First-principles data

TPSS run on CsKSnF6 in P3m1, No. 156 finished: computed band gap = 5.60 eV
HISS run on SrCuAs, (11-20) film, about 8 Å thick (on the ordered crystal's own axes) finished: computed band gap = 1.08 eV
rVV10 run on VOBr2 in Immm, No. 71, isolated sheet, 3 layers finished: computed band gap = 0.00 eV
r²SCAN+D4 run on MgCd3Zn2S6(10-10) in P31m, No. 157, 12.0 Å film finished: computed band gap = 2.60 eV
r²SCAN+rVV10 run on ZrTiS2Se2 in P2/m, sheet, 1 layer (remark: doubtful: the gap is so narrow that the bands may be crossed or inverted) finished: computed band gap = 0.13 eV
HSE run on Ga2AlBAs4(11-20) in R3m, No. 160, 5.8 Å film finished: computed band gap = 0.73 eV
GW (G0W0 from PBEsol) run on Sn3SiGe2N8 in Cm finished: computed band gap = 1.86 eV
MS-PBEl run on Mg4In5Ga in P-1, (001) surface, 13.5 Å film finished: computed band gap = 0.00 eV
HSE run on RaZnPF(101) in P4/nmm, No. 129, 7.6 Å film finished: computed band gap = 1.81 eV
HSEsol run on ScHfTaO6(100) in P42nm, No. 102, 4.8 Å film finished: computed band gap = 5.56 eV
HSE run on AuAl in P4/nmm, (001) surface, 15.8 Å film finished: computed band gap = 0.00 eV [measured: bulk AuAl (phase not stated): band gap = 0 eV (metallic, no gap)]
HSE run on Cs2CaCdI6 in P-3m1, No. 164 finished: computed band gap = 3.40 eV